Computed values

LiIn2SbTe2 (space group I-4m2, No. 119), +0.75% (110) biaxial strain; TM; mean atomic volume 33.1 Å^3/atom